Calculated properties

Calculations on Cd4NO3F7 (space group No. 12) with HSE06+D3 yield a calculated band-gap energy of 3.06 eV.